Calculated properties

Within r2SCAN+rVV10, K_i in trigonal tellurium is found to have a minimum K–Te interatomic distance in charge state +1 of 3.09 Å.